DFT results

Calculations on a neutral v_Sc center in ScAl₂N₃ in No. 156 (24-atom host supercell) with PBEsol yield a net spin moment of the cell of 1 μB and a largest spin moment on one atom of 0.470 μB. Calculations on a neutral Ti_Pt center (next to 1 Ge, 3 Si and 4 Ti) in Ti₂Pt₂GeSi in No. 160 (24-atom host supercell) with PBE yield a net spin moment of the cell of 4 μB and a largest spin moment on one atom of 1.003 μB. With PBE+D3(BJ), we obtain for N substituting for O (site 1 of 3) in CrO3 in Ama2 (16.7% N) a net spin moment of the cell of 1 μB. With r2SCAN, we obtain for a Sn_Al center (site 1 of 2) in ScInAl₂O₆ in No. 146 (substitution level 1/8) (remark: doubtful) a net spin moment of the cell of 0.407 μB and a largest spin moment on one atom of 0.031 μB. Calculations on a N_C center in C in No. 69 (substitution level 1/48) with r2SCAN+rVV10 (remark: doubtful) yield a net spin moment of the cell of 0.259 μB and a largest spin moment on one atom of 0.018 μB. With PBE, we obtain for a neutral P vacancy in InBPSb in R3m (28-atom cell) a net spin moment of the cell of 1 μB and a largest spin moment on one atom of 0.248 μB. With r2SCAN+rVV10, we obtain for Ag substituting for Co in CoAl2O4 in Fd-3m (1 in 8) (remark: doubtful: the moment doesn't fit the electron count, so bands are partly filled on this k-mesh) a net spin moment of the cell of 2.528 μB and a largest spin moment on one atom of 2.529 μB. Calculations on an Al_Pt center (next to 6 Se) in PtSSe in No. 156 (substitution level 1/8) with HSE06 (remark: doubtful) yield a net spin moment of the cell of 0.500 μB and a largest spin moment on one atom of 0.054 μB. With PBEsol, we obtain for a neutral v_Bi center in a sheet of CdBiO₂Cl (20-atom host supercell) a net spin moment of the cell of 1 μB and a largest spin moment on one atom of 0.197 μB. With PBE+D3(BJ), we obtain for a neutral Au vacancy in BaAu2O4 in I41/a (28-atom cell) a net spin moment of the cell of 2.999 μB and a largest spin moment on one atom of 0.359 μB. With PBE, we obtain for an In_Ti center in rhombohedral BaTiO₃ (x_In = 25%) (remark: doubtful) a net spin moment of the cell of 0.237 μB and a largest spin moment on one atom of 0.015 μB. With LDA, we obtain for a neutral Al_P center in Al₄PAs₃ in No. 25 (biaxial ε∥ = -2.4% on (001), 32 atoms/cell) (remark: doubtful) a net spin moment of the cell of 0.005 μB. With PBEsol, we obtain for a neutral K vacancy (10-fold site) in K4ZnP2 in R-3m (under +1% of biaxial strain in the (0001) plane, 28-atom cell) a net spin moment of the cell of 1 μB and a largest spin moment on one atom of 0.051 μB. With PBE, we obtain for a neutral Sc vacancy (site 2 of 2) in Sc2InAlO6 in R3 (40-atom cell) a net spin moment of the cell of 2.998 μB and a largest spin moment on one atom of 0.456 μB. With r2SCAN, we obtain for a F_O center (site 3 of 3) in Mg₄ZnO₅ in No. 166 (substitution level 1/20) (remark: doubtful) a net spin moment of the cell of 0.125 μB and a largest spin moment on one atom of 0.008 μB. Calculations on a neutral As vacancy (site 2 of 4) in In3As2Sb in P3m1 (36-atom cell) with LDA (remark: doubtful) yield a net spin moment of the cell of 0.298 μB and a largest spin moment on one atom of 0.052 μB. Calculations on a Se_I center in a sheet of Sb₂S₂BrI (x_Se = 16.7%) with PBE yield a net spin moment of the cell of 0.998 μB and a largest spin moment on one atom of 0.360 μB. Calculations on a Sb_Si center in Ge₃Si₃N₈ in No. 174 (substitution level 1/6) with revPBE+D3(BJ) (remark: doubtful: the moment doesn't fit the electron count, so bands are partly filled on this k-mesh) yield a net spin moment of the cell of 0.500 μB and a largest spin moment on one atom of 0.164 μB. Calculations on a C_N center (site 1 of 3) in BaSi₆N₈ in No. 44 (x_C = 6.25%) with r2SCAN+D4 yield a net spin moment of the cell of 1 μB and a largest spin moment on one atom of 0.334 μB. With PBE+D3(BJ), we obtain for a Ta_Zr center in HfZrSnSe₆ in No. 156 (substitution level 1/4) (remark: doubtful) a net spin moment of the cell of 0.334 μB and a largest spin moment on one atom of 0.120 μB. With r2SCAN, we obtain for an O_N center (next to 3 In and 3 Sc) in InScAlN₃ in No. 156 (x_O = 16.7%) (remark: doubtful: the moment doesn't fit the electron count, so bands are partly filled on this k-mesh) a net spin moment of the cell of 0.760 μB and a largest spin moment on one atom of 0.213 μB. With LAK, we obtain for a neutral v_Zn center in defect chalcopyrite ZnGa₂S₄ (35-atom host supercell) a net spin moment of the cell of 1.999 μB and a largest spin moment on one atom of 0.250 μB. With PBE, we obtain for Ag substituting for Pt (next to 1 Ge, 3 Si and 4 Zr) in Zr2Pt2GeSi in R3m (1 in 8) (remark: doubtful) a net spin moment of the cell of 0.303 μB and a largest spin moment on one atom of 0.017 μB. With PBEsol, we obtain for Lu substituting for Zr (4-fold site) in Zr3GeO8 in I-42m (1 in 6) a net spin moment of the cell of 0.951 μB and a largest spin moment on one atom of 0.088 μB.